- MoSSe bilayer halfway between AbA BcB and AbA CaC stacking, lower layer Se-Mo-S and upper layer S-Mo-Se from the bottom, +2% equibiaxial strain, bottom-up stacking notation, uppercase anions: rev-vdW-DF2 (remark: not checked against measurements; sensitive to the choice of valence shells) energy relative to AbA BcB stacking 18.87 meV per unit cell, interlayer spacing between the facing atomic planes 3.065 Å
- bilayer of H-MoSTe (S-Mo-Te from the bottom) in AbA AbA stacking, sites labeled bottom to top, uppercase for anions and lowercase for cations: HSE06-D3(BJ) on r2SCAN+rVV10 geometries (remark: not checked against measurements; rough, as the gap is nearly or fully closed; sensitive to the layer spacing, which this method didn't relax) energy relative to AbA BcB stacking 159.88 meV per unit cell